Computed values

crystal, symmetry, case, method, result
trigonal Ru2Co3Ni, #156, "(11-20) surface plane, 3.9 Å thick layer", DFT (PBEsol), work function 4.53 eV
tetragonal PtCu2Al, #119, "Si-for-Al substitution, sublattice concentration 1/8", r2SCAN meta-GGA, electronic density of states near the Fermi level (within about 0.4 eV) 0.334 states/eV per atom
hexagonal Ni2Cu3Al3, #189, "neutral C in an interstitial position, pure-element reservoirs, 24-atom supercell", r2SCAN meta-GGA, energy of formation 2.27 eV
tetragonal Sr2Ag4In3Al, #115, "neutral antisite In on the Ag sublattice (site 1 of 3), calculated in a cell of 30 atoms", r2SCAN meta-GGA, average nearest-neighbor outward relaxation at the defect site 0.118 angstrom; maximum host-atom displacement 0.132 angstrom